First-principles data

isolated manganese adatom on the (111) surface of nickel subjected to 1.5% tensile biaxial strain
functional: transition-state theory on RPBE
remark: not checked against measurements; only a scale, as the barrier is under 3 kT
site-to-site jump frequency per path along the easiest direction at 25 °C: 1.4e+11 s⁻¹
site-to-site jump frequency per path along the easiest direction at 100 °C: 2.4e+11 s⁻¹
site-to-site jump frequency per path along the easiest direction at 250 °C: 4.3e+11 s⁻¹
site-to-site jump frequency per path along the easiest direction at 400 °C: 5.9e+11 s⁻¹

H/WC(0001) (W-terminated, clean), single adatom
functional: transition-state theory on r²SCAN+rVV10
remark: this method missed its lab check on barriers
site-to-site jump frequency per path along the easiest direction at 25 °C: 1.4e+07 s⁻¹
site-to-site jump frequency per path along the easiest direction at 100 °C: 2.4e+08 s⁻¹
site-to-site jump frequency per path along the easiest direction at 250 °C: 6.1e+09 s⁻¹
site-to-site jump frequency per path along the easiest direction at 400 °C: 3.8e+10 s⁻¹

adsorbed Pt monomer on ML 1T-PtS2
functional: transition-state theory on r²SCAN+rVV10
remark: this method missed its lab check on barriers
site-to-site jump frequency per path along the easiest direction at 25 °C: 2.2e+09 s⁻¹
site-to-site jump frequency per path along the easiest direction at 100 °C: 8.7e+09 s⁻¹
site-to-site jump frequency per path along the easiest direction at 250 °C: 4.2e+10 s⁻¹
site-to-site jump frequency per path along the easiest direction at 400 °C: 1e+11 s⁻¹

Sn adatom on Mo(211)
functional: transition-state theory on r²SCAN+rVV10
remark: this method missed its lab check on barriers; the slab's magnetism may be an artefact
site-to-site jump frequency per path along the easiest direction at 25 °C: 340000 s⁻¹
site-to-site jump frequency per path along the easiest direction at 100 °C: 7.7e+06 s⁻¹
site-to-site jump frequency per path along the easiest direction at 250 °C: 2.7e+08 s⁻¹
site-to-site jump frequency per path along the easiest direction at 400 °C: 1.9e+09 s⁻¹

Na adatom on Ti(0001)
functional: transition-state theory on PBEsol
remark: the same calculation in r2SCAN+rVV10 missed its lab check on barriers; a barrier under about 0.01 eV isn't resolved; the program warned about an electronic state; the prefactor is assumed, and may be tenfold off; only a scale, as the barrier is under 3 kT
site-to-site jump frequency per path along the easiest direction at 25 °C: 5.5e+12 s⁻¹
site-to-site jump frequency per path along the easiest direction at 100 °C: 7.1e+12 s⁻¹
site-to-site jump frequency per path along the easiest direction at 250 °C: 1e+13 s⁻¹
site-to-site jump frequency per path along the easiest direction at 400 °C: 1.3e+13 s⁻¹

Mn adatom on Re(0001)
functional: transition-state theory on PBEsol with r²SCAN+rVV10's prefactor
remark: the same calculation in r2SCAN+rVV10 missed its lab check on barriers
site-to-site jump frequency per path along the easiest direction at 25 °C: 4.8e+10 s⁻¹

Au adatom on Mg(0001)
functional: transition-state theory on r²SCAN+rVV10
remark: this method missed its lab check on barriers; only a scale, as the barrier is under 3 kT
site-to-site jump frequency per path along the easiest direction at 25 °C: 3.2e+11 s⁻¹
site-to-site jump frequency per path along the easiest direction at 100 °C: 4.4e+11 s⁻¹
site-to-site jump frequency per path along the easiest direction at 250 °C: 6.2e+11 s⁻¹
site-to-site jump frequency per path along the easiest direction at 400 °C: 7.5e+11 s⁻¹

adsorbed S monomer on ML 1T-SnS2
functional: transition-state theory on PBEsol
remark: the same calculation in r2SCAN+rVV10 missed its lab check on barriers; the prefactor is assumed, and may be tenfold off
site-to-site jump frequency per path along the easiest direction at 25 °C: 16 s⁻¹
site-to-site jump frequency per path along the easiest direction at 100 °C: 4400 s⁻¹
site-to-site jump frequency per path along the easiest direction at 250 °C: 2.7e+06 s⁻¹
site-to-site jump frequency per path along the easiest direction at 400 °C: 1e+08 s⁻¹

Nb adatom on Cu(111)
functional: transition-state theory on r²SCAN+rVV10
remark: this method missed its lab check on barriers; only a scale, as the barrier is under 3 kT
site-to-site jump frequency per path along the easiest direction at 25 °C: 6.3e+11 s⁻¹
site-to-site jump frequency per path along the easiest direction at 100 °C: 7.4e+11 s⁻¹
site-to-site jump frequency per path along the easiest direction at 250 °C: 8.9e+11 s⁻¹
site-to-site jump frequency per path along the easiest direction at 400 °C: 9.9e+11 s⁻¹

a single P adatom on Pt(111)
functional: transition-state theory on PBEsol with r²SCAN+rVV10's prefactor
remark: the same calculation in r2SCAN+rVV10 missed its lab check on barriers
site-to-site jump frequency per path along the easiest direction at 25 °C: 7700 s⁻¹
site-to-site jump frequency per path along the easiest direction at 100 °C: 480000 s⁻¹
site-to-site jump frequency per path along the easiest direction at 250 °C: 5.3e+07 s⁻¹
site-to-site jump frequency per path along the easiest direction at 400 °C: 7.2e+08 s⁻¹

atomic Ga on single-layer graphene (isolated adatom)
functional: transition-state theory on r²SCAN+rVV10
remark: this method missed its lab check on barriers
site-to-site jump frequency per path along the easiest direction at 25 °C: 2.9e+10 s⁻¹
site-to-site jump frequency per path along the easiest direction at 100 °C: 6.5e+10 s⁻¹

single Bi atom adsorbed on the pristine β-Mo2N(001) surface
functional: transition-state theory on RPBE with rev-vdW-DF2's prefactor
remark: the same calculation in r2SCAN+rVV10 missed its lab check on barriers
site-to-site jump frequency per path along the easiest direction at 25 °C: 7.5e-12 s⁻¹
site-to-site jump frequency per path along the easiest direction at 100 °C: 4.1e-07 s⁻¹
site-to-site jump frequency per path along the easiest direction at 250 °C: 0.10 s⁻¹
site-to-site jump frequency per path along the easiest direction at 400 °C: 100 s⁻¹

a single S adatom on Ta(100)
functional: transition-state theory on r²SCAN+rVV10
remark: this method missed its lab check on barriers
site-to-site jump frequency per path along the easiest direction at 25 °C: 9.8e-13 s⁻¹
site-to-site jump frequency per path along the easiest direction at 100 °C: 9.6e-08 s⁻¹
site-to-site jump frequency per path along the easiest direction at 250 °C: 0.048 s⁻¹
site-to-site jump frequency per path along the easiest direction at 400 °C: 69 s⁻¹

a single Re adatom on bare MgO(100)
functional: transition-state theory on rev-vdW-DF2 with r²SCAN+rVV10's prefactor
remark: the same calculation in r2SCAN+rVV10 missed its lab check on barriers; assumes that the spin changes freely along the path
site-to-site jump frequency per path along the easiest direction at 25 °C: 2000 s⁻¹
site-to-site jump frequency per path along the easiest direction at 100 °C: 140000 s⁻¹
site-to-site jump frequency per path along the easiest direction at 250 °C: 1.9e+07 s⁻¹
site-to-site jump frequency per path along the easiest direction at 400 °C: 2.8e+08 s⁻¹

Au adatom on W(100)
functional: transition-state theory on PBEsol with r²SCAN+rVV10's prefactor
remark: the same calculation in r2SCAN+rVV10 missed its lab check on barriers
site-to-site jump frequency per path along the easiest direction at 25 °C: 2600 s⁻¹
site-to-site jump frequency per path along the easiest direction at 100 °C: 150000 s⁻¹
site-to-site jump frequency per path along the easiest direction at 250 °C: 1.4e+07 s⁻¹
site-to-site jump frequency per path along the easiest direction at 400 °C: 1.8e+08 s⁻¹

H adatom on Ru(10-10)
functional: transition-state theory on r²SCAN+rVV10 with PBEsol's prefactor
remark: this method missed its lab check on barriers; the slab's magnetism may be an artefact
site-to-site jump frequency per path along the easiest direction at 25 °C: 2.8e+10 s⁻¹
site-to-site jump frequency per path along the easiest direction at 100 °C: 9.5e+10 s⁻¹
site-to-site jump frequency per path along the easiest direction at 250 °C: 3.9e+11 s⁻¹

Mg adatom on Nb(110)
functional: transition-state theory on r²SCAN+rVV10
remark: this method missed its lab check on barriers; only a scale, as the barrier is under 3 kT
site-to-site jump frequency per path along the easiest direction at 25 °C: 1e+11 s⁻¹
site-to-site jump frequency per path along the easiest direction at 100 °C: 1.8e+11 s⁻¹
site-to-site jump frequency per path along the easiest direction at 250 °C: 3.3e+11 s⁻¹
site-to-site jump frequency per path along the easiest direction at 400 °C: 4.6e+11 s⁻¹

Ag adatom on monolayer WSe2, biaxial tensile strain ε = 1.5%, single-adatom limit
functional: transition-state theory on PBEsol with r²SCAN+rVV10's prefactor
remark: the same calculation in r2SCAN+rVV10 missed its lab check on barriers
site-to-site jump frequency per path along the easiest direction at 25 °C: 4e+10 s⁻¹

Al adatom on Au(100)
functional: transition-state theory on r²SCAN+rVV10
remark: this method missed its lab check on barriers
site-to-site jump frequency per path along the easiest direction at 25 °C: 0.013 s⁻¹
site-to-site jump frequency per path along the easiest direction at 100 °C: 12 s⁻¹
site-to-site jump frequency per path along the easiest direction at 250 °C: 28000 s⁻¹
site-to-site jump frequency per path along the easiest direction at 400 °C: 2.1e+06 s⁻¹

adsorbed Re monomer on ML 1T-HfS2
functional: transition-state theory on rev-vdW-DF2
remark: the same calculation in r2SCAN+rVV10 missed its lab check on barriers; the prefactor is assumed, and may be tenfold off
site-to-site jump frequency per path along the easiest direction at 25 °C: 6.7 s⁻¹
site-to-site jump frequency per path along the easiest direction at 100 °C: 2100 s⁻¹
site-to-site jump frequency per path along the easiest direction at 250 °C: 1.6e+06 s⁻¹
site-to-site jump frequency per path along the easiest direction at 400 °C: 7e+07 s⁻¹

single adatom of Fe on a one-layer-thick WS2 sheet
functional: transition-state theory on rev-vdW-DF2 with r²SCAN+rVV10's prefactor
remark: the same calculation in r2SCAN+rVV10 missed its lab check on barriers
site-to-site jump frequency per path along the easiest direction at 25 °C: 0.0090 s⁻¹
site-to-site jump frequency per path along the easiest direction at 100 °C: 8.8 s⁻¹
site-to-site jump frequency per path along the easiest direction at 250 °C: 23000 s⁻¹
site-to-site jump frequency per path along the easiest direction at 400 °C: 1.8e+06 s⁻¹

a single Ti adatom on monolayer MoSe2
functional: transition-state theory on PBEsol with r²SCAN+rVV10's prefactor
remark: the same calculation in r2SCAN+rVV10 missed its lab check on barriers; a closer site of lower spin may have been missed
site-to-site jump frequency per path along the easiest direction at 25 °C: 540 s⁻¹
site-to-site jump frequency per path along the easiest direction at 100 °C: 65000 s⁻¹
site-to-site jump frequency per path along the easiest direction at 250 °C: 1.5e+07 s⁻¹
site-to-site jump frequency per path along the easiest direction at 400 °C: 3.1e+08 s⁻¹

Mn adatom on Zn(0001)
functional: transition-state theory on RPBE with r²SCAN+rVV10's prefactor
remark: the same calculation in r2SCAN+rVV10 missed its lab check on barriers; the search for paths was incomplete; a saddle lies slightly off the traced path; functionals disagree on its spin
site-to-site jump frequency per path along the easiest direction at 25 °C: 2e+10 s⁻¹
site-to-site jump frequency per path along the easiest direction at 100 °C: 4.9e+10 s⁻¹

adsorbed Mo monomer on ML 1T-ZrS2
functional: transition-state theory on PBEsol with r²SCAN+rVV10's prefactor
remark: the same calculation in r2SCAN+rVV10 missed its lab check on barriers; assumes that the spin changes freely along the path
site-to-site jump frequency per path along the easiest direction at 25 °C: 3.6e-15 s⁻¹
site-to-site jump frequency per path along the easiest direction at 100 °C: 1.1e-09 s⁻¹
site-to-site jump frequency per path along the easiest direction at 250 °C: 0.0019 s⁻¹
site-to-site jump frequency per path along the easiest direction at 400 °C: 5.3 s⁻¹

isolated O adatom on the bare ZrN(100) surface
functional: transition-state theory on rev-vdW-DF2 with r²SCAN+rVV10's prefactor
remark: the same calculation in r2SCAN+rVV10 missed its lab check on barriers; the program warned about an electronic state
site-to-site jump frequency per path along the easiest direction at 25 °C: 2.8e+07 s⁻¹
site-to-site jump frequency per path along the easiest direction at 100 °C: 2.8e+08 s⁻¹
site-to-site jump frequency per path along the easiest direction at 250 °C: 4e+09 s⁻¹
site-to-site jump frequency per path along the easiest direction at 400 °C: 1.7e+10 s⁻¹

isolated aluminum adatom on the (111) surface of iridium subjected to 1.5% tensile biaxial strain
functional: transition-state theory on r²SCAN+rVV10
remark: not checked against measurements; the program warned about an electronic state
site-to-site jump frequency per path along the easiest direction at 25 °C: 2.6e+07 s⁻¹
site-to-site jump frequency per path along the easiest direction at 100 °C: 3e+08 s⁻¹
site-to-site jump frequency per path along the easiest direction at 250 °C: 4.9e+09 s⁻¹
site-to-site jump frequency per path along the easiest direction at 400 °C: 2.3e+10 s⁻¹

isolated In adatom on the bare TiC(100) surface
functional: transition-state theory on rev-vdW-DF2 with r²SCAN+rVV10's prefactor
remark: the same calculation in r2SCAN+rVV10 missed its lab check on barriers
site-to-site jump frequency per path along the easiest direction at 25 °C: 2.8e+09 s⁻¹
site-to-site jump frequency per path along the easiest direction at 100 °C: 8.3e+09 s⁻¹
site-to-site jump frequency per path along the easiest direction at 250 °C: 2.9e+10 s⁻¹

isolated Nb adatom on the clean p(2×2) buckled-dimer Si(100) surface
functional: transition-state theory on HSE06//r²SCAN+rVV10 with r²SCAN+rVV10's prefactor
remark: the same calculation in r2SCAN+rVV10 missed its lab check on barriers; assumes that the spin changes freely along the path
site-to-site jump frequency per path along the easiest direction at 25 °C: 3.6e-14 s⁻¹
site-to-site jump frequency per path along the easiest direction at 100 °C: 7e-09 s⁻¹
site-to-site jump frequency per path along the easiest direction at 250 °C: 0.0077 s⁻¹
site-to-site jump frequency per path along the easiest direction at 400 °C: 17 s⁻¹

a single O adatom on Zr(0001)
functional: transition-state theory on RPBE with PBEsol's prefactor
remark: the same calculation in r2SCAN+rVV10 missed its lab check on barriers; the program warned about an electronic state; the slab's magnetism may be an artefact
site-to-site jump frequency per path along the easiest direction at 25 °C: 2.1 s⁻¹
site-to-site jump frequency per path along the easiest direction at 100 °C: 710 s⁻¹
site-to-site jump frequency per path along the easiest direction at 250 °C: 550000 s⁻¹
site-to-site jump frequency per path along the easiest direction at 400 °C: 2.2e+07 s⁻¹

Si adatom on Al(100)
functional: transition-state theory on RPBE with r²SCAN+rVV10's prefactor
remark: the same calculation in r2SCAN+rVV10 missed its lab check on barriers
site-to-site jump frequency per path along the easiest direction at 25 °C: 0.0085 s⁻¹
site-to-site jump frequency per path along the easiest direction at 100 °C: 7.9 s⁻¹
site-to-site jump frequency per path along the easiest direction at 250 °C: 19000 s⁻¹
site-to-site jump frequency per path along the easiest direction at 400 °C: 1.5e+06 s⁻¹

single adsorbed yttrium atom on bare (0001)-oriented theta-TaN terminated by its tantalum plane
functional: transition-state theory on r²SCAN+rVV10 with rev-vdW-DF2's prefactor
remark: this method missed its lab check on barriers; the program warned about an electronic state; the slab's magnetism may be an artefact; only a scale, as the barrier is under 3 kT
site-to-site jump frequency per path along the easiest direction at 250 °C: 1.1e+11 s⁻¹
site-to-site jump frequency per path along the easiest direction at 400 °C: 2e+11 s⁻¹

F adatom on Rh(111)
functional: transition-state theory on r²SCAN+rVV10 with PBEsol's prefactor
remark: this method missed its lab check on barriers; the slab's magnetism may be an artefact
site-to-site jump frequency per path along the easiest direction at 25 °C: 1.7e+10 s⁻¹
site-to-site jump frequency per path along the easiest direction at 100 °C: 5.8e+10 s⁻¹
site-to-site jump frequency per path along the easiest direction at 250 °C: 2.3e+11 s⁻¹